| crystal | symmetry | system | method | remark | result |
|---|---|---|---|---|---|
| Nb3VTe8 | R-3m | sheet, 2 layers | PBEsol+DMFT | not the ground state | largest lasting magnetic moment of any d shell in the paramagnetic regime 1.983 μ_B; largest instantaneous d-shell moment m_inst 2.546 μ_B |
| Ta2MoAlN2 | P4/nmm, tetragonal | Fe_Al, 1/8 substitution | hybrid DFT (HSE06) | doubtful | substitution energy 0.21 eV |
| Sr2PbZr3F18 | Immm, orthorhombic | - | DFT (r2SCAN) | - | mean bond length at the Pb site for 6-fold coordination 2.445 Å |
| Ba2PbZr3O9 | C2 | - | DFT (r2SCAN) | - | effective mass of electrons 0.66 m_0 |
| Ti3Nb3Ir2 | R32, rhombohedral | - | DFT (r2SCAN) | - | cell parameter a 7.161 Å; cell parameter along the c axis 8.782 Å |
| TaNi5 | Cmmm, orthorhombic | (100) slab, film thickness 7.2 Å | hybrid DFT (HSE06) | - | computed electronic band gap 0.00 eV |
| Zn2PCl | I-42d | - | PBE0-1/3 | - | V/N 22.4 Å3/atom |
| Ta3In | Pm-3n, cubic | In_Ta^0, Ta-rich environment, 32 atoms per supercell | PET-MAD-S 1.6 (machine-learned potential) | - | energy of formation 0.57 eV |
| TiV2WN2 | Imm2, orthorhombic | (010) slab, film thickness 8.4 Å | DFT (PBEsol) | - | WF 3.90 eV |
| ScBiSb2S6 | Cm | - | DFT-LDA | - | computed electronic band gap 0.68 eV |
| CaLa2Pd2 | P4/mbm, tetragonal | - | DFT (r2SCAN) | - | density of states N(E) averaged over approximately E_F ± 0.2 eV 0.829 states/eV per atom |
| ilmenite nickel titanate | R-3, rhombohedral | Y_Ti, 1/8 substitution | hybrid DFT (HSE06) | not the ground state | computed width of the largest electronic gap close to E_F 3.411 eV; computed HOMO-LUMO energy gap ΔE_HL 0.000 eV; total magnetization of the cell 15 μ_B; maximum site-projected spin moment 1.708 μ_B |
| Mn6Fe6CoNi2 | Cm, monoclinic | - | DFT (PBEsol) | doubtful | mean bond length at the Ni site for 12-fold coordination 2.453 Å; mean bond length at the Co site for 12-fold coordination 2.450 Å |
| Cd7ZnSe5Te3 | Pm, monoclinic | P_Se (site 2 of 5), 1/10 substitution | hybrid DFT (HSE06) | doubtful: it includes the strain energy of another functional's geometry | substitution energy 2.42 eV |
| Pd2AgSe4 | Fd-3m, cubic | V_Se^0, supercell of 56 atoms | DFT (r2SCAN) | - | density of states N(E) averaged over approximately E_F ± 0.4 eV 0.464 states/eV per atom |
| HfCoNi4 | F-43m, cubic | V_Hf^0, 24-atom supercell, referenced to the pure elements | DFT-LDA | doubtful: it includes the strain energy of another functional's geometry | energy of formation 6.06 eV |
| Sn4SeTe3 | P2/c | - | M06-SX | - | computed HOMO-LUMO energy gap ΔE_HL 0.093 eV |
| CaTi2O4 | Cmcm, orthorhombic | Ga_Ti, 1/12 substitution | DFT (r2SCAN) | - | substitution energy 3.20 eV |
| Ti3Ru | Fm-3m, cubic | - | r²SCAN+SOC | - | net magnetization 0.71 μB/atom |
| PbMn2Br6 | C2/m | sheet, 1 layer | rVV10 | - | electron affinity χ 4.51 eV |
| BaSrGa4O8 | Imm2, orthorhombic | V_Ga^0, 28-atom supercell, referenced to the pure elements | hybrid DFT (HSE06) | doubtful: it includes the strain energy of another functional's geometry | energy of formation 10.09 eV |
| CdPb3Ta4O14 | R-3m, rhombohedral | - | DFT (r2SCAN) | - | ΔE_f -2.53 eV per atom |
| Hf3ZrMn2 | P4/mmm | neutral Hf vacancy (14-fold site), 24-atom cell | PBEsol+DMFT | - | largest lasting magnetic moment of any d shell in the paramagnetic regime 1.117 μ_B; largest instantaneous d-shell moment m_inst 2.174 μ_B |
| GeSiN2O | Cc, monoclinic | Ga_Si, Ga doping level: 25% | SCAN | - | total magnetization of the cell 1 μ_B; maximum site-projected spin moment 0.287 μ_B |
| RbTlIn2I4 | P2/m, monoclinic | - | mBEEF | - | effective mass of electrons 0.39 m_0 |
| 1T-titanium disulfide | - | La_Ti, 1/9 substitution | MACE-MPA-0+D3(BJ) (machine-learned potential) | - | substitution energy 0.30 eV |
| ZrAg5 | P4/mmm, tetragonal | - | EAM (force field) | - | bulk modulus 99 GPa |
| MgCdZn2S4 | Cm, monoclinic | - | evGW@r²SCAN | - | computed electronic band gap 3.33 eV |
| Zr2Ge | - | (100) surface slab, about 8 Å thick, with silicon in place of the outermost germanium | GAM | - | WF 3.37 eV |
| AlB2As3 | I-4m2, tetragonal | Cd_Al, 1/9 substitution | DFT (PBEsol) | - | substitution energy 1.05 eV |
| TlCdInBr6 | - | (11-20) surface slab, about 10 Å thick, with chlorine in place of the outermost bromine | HISS+SOC | - | computed electronic band gap 4.32 eV |
| UNi2Al3 | Cmmm, orthorhombic | Ni_U^0, 36-atom supercell, referenced to the pure elements | DFT (PBEsol) | - | energy of formation 2.37 eV |